{"compound": "BaF4ORb4", "space_group": "I4/m", "method": "r²SCAN", "cell volume per atom [A^3/atom]": 32.2}